DFT results

HfSiO4 (space group I41/amd), F on O's site next to a vacancy of O, charge -2, spin 1/2, about Cs symmetry
functional: r2SCAN on HSE06 geometries
total net spin on fluorine atoms: 0.00 electrons
total net spin on hafnium atoms: 0.47 electrons
total net spin on oxygen atoms: 0.28 electrons
total net spin on silicon atoms: 0.25 electrons

o-hafnium(IV) oxide (space group Pca2<sub>1</sub>), F-F pair (F<sub>O</sub>–F<sub>O</sub>), charge -1, spin 1/2, on the O site with 3 Hf at a mean 2.10 Å and the O site with 4 Hf at a mean 2.18 Å, about C1 symmetry
functional: PBEsol on HSE06 geometries
remark: this charge is never the stable one; the electron may be partly the host's own
total net spin on fluorine atoms: 0.02 electrons
total net spin on hafnium atoms: 0.69 electrons
total net spin on oxygen atoms: 0.29 electrons

m-zirconium(IV) oxide, F-Hf pair (F<sub>O</sub>–Hf<sub>Zr</sub>), charge 0, spin 1/2, on the O site with 3 Zr at a mean 2.09 Å, about C1 symmetry
functional: HSE06
total net spin on fluorine atoms: 0.05 electrons
total net spin on hafnium atoms: 0.00 electrons
total net spin on oxygen atoms: 0.26 electrons
total net spin on zirconium atoms: 0.69 electrons

Si2N2O (space group Cmc21), F on O's site next to N on O's site, charge +1, spin 1/2, about Cs symmetry
functional: HSE06
total net spin on fluorine atoms: 0.00 electrons
total net spin on nitrogen atoms: 0.98 electrons
total net spin on oxygen atoms: 0.01 electrons
total net spin on silicon atoms: 0.01 electrons

rutile germanium(IV) oxide, F-N pair (F<sub>O</sub>–N<sub>O</sub>), charge +1, spin 1/2, about C2v symmetry
functional: HSE06
total net spin on fluorine atoms: 0.00 electrons
total net spin on germanium atoms: -0.02 electrons
total net spin on nitrogen atoms: 0.90 electrons
total net spin on oxygen atoms: 0.13 electrons